Calculated properties

| formula | symmetry | case | method | remark | migration energy Em within the (100) plane excluding ZPE [eV] | ZPE-corrected diffusion barrier in the (100) plane [eV] |
|---|---|---|---|---|---|---|
| orthorhombic IrSi | Pnma | diffusion of interstitial C | r2SCAN | not checked against measurements | 1.60 | 1.57 |